Calculated properties

- chalcopyrite CdGeP<sub>2</sub> (space group I-42d, tetragonal): r²SCAN thermal expansion contribution to the band gap temperature coefficient at room temperature -0.09 meV/K, implicit (lattice dilation) part of the zero-point bandgap correction -32 meV, ΔE<sub>g</sub>(300 K) from thermal expansion (incl. zero-point) -44 meV
- corundum-type In2O3 (space group R-3c): r²SCAN thermal expansion contribution to the band gap temperature coefficient at room temperature -0.17 meV/K, implicit (lattice dilation) part of the zero-point bandgap correction -53 meV, ΔE<sub>g</sub>(300 K) from thermal expansion (incl. zero-point) -80 meV
- clinoenstatite-type MgGeO<sub>3</sub>: r²SCAN constant-volume temperature coefficient of the bandgap at room temperature -0.75 meV/K, electron-phonon zero-point renormalization of the band gap (fixed lattice) -543 meV, phonon-induced band gap shift at room temperature (fixed lattice, including zero-point motion) -653 meV
- BaSr<sub>2</sub>PbF<sub>8</sub> (space group I4/mmm, tetragonal): r²SCAN bandgap temperature coefficient dE_g/dT at room temperature -2.20 meV/K, zero-point renormalization of the band gap -921 meV, band-gap renormalisation ΔE<sub>g</sub> at room temperature -1285 meV, temperature-induced bandgap shift from 0 K to 300 K -364 meV, ⟨ε<sub>∞</sub>⟩ 2.40
- Ba<sub>3</sub>SbP (space group P2<sub>1</sub>/c, monoclinic): r²SCAN thermal expansion contribution to the band gap temperature coefficient at room temperature 0.11 meV/K, implicit (lattice dilation) part of the zero-point bandgap correction 6 meV, ΔE<sub>g</sub>(300 K) from thermal expansion (incl. zero-point) 35 meV
- ordered Mg<sub>0.75</sub>Cd<sub>0.25</sub>Te (space group P-4m2, tetragonal): r²SCAN bandgap temperature coefficient dE_g/dT at room temperature -0.77 meV/K, zero-point renormalization of the band gap -102 meV, band-gap renormalisation ΔE<sub>g</sub> at room temperature -277 meV, temperature-induced bandgap shift from 0 K to 300 K -175 meV, ⟨ε<sub>∞</sub>⟩ 5.50
- CdIn<sub>2</sub>Se<sub>4</sub> (space group I-42m, tetragonal): r²SCAN thermal expansion contribution to the band gap temperature coefficient at room temperature -0.01 meV/K, implicit (lattice dilation) part of the zero-point bandgap correction -1 meV, ΔE<sub>g</sub>(300 K) from thermal expansion (incl. zero-point) -3 meV
- ordered Zr<sub>0.5</sub>Ti<sub>0.5</sub>O<sub>2</sub> (space group P2/c, monoclinic): r²SCAN constant-volume temperature coefficient of the bandgap at room temperature -0.45 meV/K, electron-phonon zero-point renormalization of the band gap (fixed lattice) -484 meV, phonon-induced band gap shift at room temperature (fixed lattice, including zero-point motion) -542 meV